compound & system & functional & remark & adsorption energy E_ads (negative = exothermic) [eV] \\
\hline
PF5 adsorbed on silanol-terminated α-cristobalite SiO2(101), 4.9 single (non-geminal) silanols per nm² & coverage 0.61 × 10¹⁴ cm⁻², molecular state & RPBE-D3//r2SCAN+rVV10 & the same calculation in r2SCAN+rVV10 missed its lab check; at best metastable, as a reacted form is lower in r2SCAN+rVV10 & -0.27 \\